potassium red bronze (KMo₃O₉) was studied in PBE0, where its net spin moment equals 0.00 μB per atom.
hexagonal dipalladium silicide was studied in r2SCAN meta-GGA, where its net spin moment equals 0.00 μB per atom.